First-principles data

formula, symmetry, system, functional, remark, result
Sc3NiIn2, "P4/mmm, tetragonal", -, DFT-PBEsol, -, C13 69.66 GPa; C33 110.9 GPa; C44 57.68 GPa; highest spin moment of any atom 0.275 μ_B; Drude plasma energy ħω_p averaged over directions 4.079 eV; Drude plasma frequency for light polarized in the basal plane 4.203 eV
MgTiPtIr, "F-43m, cubic", -, PET-OMat-S (machine-learned potential), -, heat of formation -0.8 eV atom⁻¹
NaIrSe2, "P-3m1, trigonal", -, DFT-r2SCAN, -, "average κL at 300 K 9.661 W m-1 K-1; in-plane (⊥ c) lattice thermal conductivity at 300 K 13.71 W m-1 K-1; lattice contribution to the c-axis thermal conductivity at 300 K 1.552 W m-1 K-1; isotopically pure lattice thermal conductivity κ_pure at 300 K, averaged over x, y and z 9.825 W m-1 K-1"
CdSb2, Pna21, -, DFT-r2SCAN, -, me* 0.13 m_e
TlTaF6, "Fm-3m, cubic", -, DFT-r2SCAN, -, hole effective mass (harmonic mean over directions) 1.019 m_e
Ti2AgPdGa2, "P-6m2, hexagonal", under 12 GPa pressure, DFT-r2SCAN, without LO-TO splitting, ω_max(Γ) 316 cm^-1
ZrSnTaSe4Te2, "Cm, monoclinic", -, HISS, -, atomic volume 29 Å³/atom
LiAuCl2, "I-42d, tetragonal", at the lattice parameters of LiAgCl2, DFT-r2SCAN, -, frequency of the lowest Γ-point optical mode (negative values denote imaginary frequencies) -78.98 cm^-1; mean electronic dielectric constant ε∞ 3.538; long-wavelength index of refraction (isotropic average) 1.881